With MACE-MPA-0 (machine-learned potential), we obtain for a neutral Li interstitial defect in potassium metaniobate (space group Pm, monoclinic) (30-atom supercell, elemental reference states) an energy of formation of -0.9 eV.
With DFT-r2SCAN, we obtain for F-site Cl (site 4 of 4) in Al₂GaF₉ (space group Cmmm, orthorhombic) (site fraction 1/18) a cell length a of 5.307 Å, a lattice parameter b of 15.81 Å, a mean distance between the dopant and its 2 nearest neighbours of 2.178 Å and a ΔV_atom/V_atom of 4.498 %.
With r²SCAN+D3(BJ)-ATM, we obtain for the (100) surface of Ti3MoSi2C6 (space group C2) (9.7 Å film) a workfunction of 3.9 eV.
Calculations on a neutral H interstitial in Ti2SiGe (space group Pmmm) (32-atom cell) with DFT-PBE yield a maximum host-atom displacement Δr_max of 0.177 Å.
With DFT-r2SCAN, we obtain for SnRuBa₂O₆ (space group Fm3̄m, cubic) a magnetic moment of 0.2 μB/atom.
Calculations on Ge-site Bi (site 4 of 4) in SiGe (space group P1, triclinic) (site fraction 1/16) with DFT-PBEsol yield a cell length a of 3.945 Å, a lattice parameter b of 6.842 Å, a cell length c of 6.874 Å, a mean distance between the dopant and its 4 nearest neighbours of 2.673 Å and a ΔV_atom/V_atom of 1.903 %.
Calculations on the (110) facet of coloradoite (mercury(II) telluride) (slab thickness = 6.9 Å) with DFT-PBEsol yield a conduction band minimum below the vacuum level of 4.1 eV. Experiment gives HgTe (F-43m) an electron affinity of 5.5 eV.
With DFT-PBE, we obtain for the (10-10) surface of Pb2SnSeTe2 (space group P-3m1) (7.8 Å film) an ionization potential of 4.7 eV.